Calculations on an intermediate of the gas-phase ligand exchange Ru(acac)2(CO)2 + BH3 → RuH(acac)(CO)2 + BH2OC(CH3)(CHC(CH3)(O)) (singlet, with both the old and the new bonds; acac: acetylacetonate) with ωB97X-D3(BJ) yield a B-O distance (bond that the reaction forms) of 1.48 Å and a B-O Mayer bond order (bond that the reaction forms) of 0.86.
Calculations on the reactant complex of the gas-phase ligand exchange SiH(OCH3)3 + BH3 → SiH2(OCH3)2 + BH2OCH3 (singlet) with ωB97X-D3(BJ) yield a B-O distance (bond that the reaction forms) of 1.64 Å and a B-O Mayer bond order (bond that the reaction forms) of 0.49.